DFT results

At the HSE06 on r2SCAN geometries level, an In atom (with a share of the trapped electrons; neighbours O at 2.13, 2.16, 2.16 and 2.37 Å; nearest metal Zn at 2.58 Å; 4.56 Å from the defect) at interstitial H (charge -1; as a hydroxyl; nearest metals Ga at 2.5 Å, Ga at 2.5 Å, Zn at 2.6 Å, Zn at 3.0 Å and In at 3.3 Å) in amorphous InGaZnO4 (remark: such values missed their lab check, which had only other elements; a learned potential made the glass; it may ionize in a larger cell; metals trap two of the electrons, and in HSE06 such forms are almost never as stable as charge +1; includes a lasting rearrangement of the glass) shows a C_Q(¹¹⁵In) of -264 MHz and a quadrupole asymmetry parameter η of 0.80.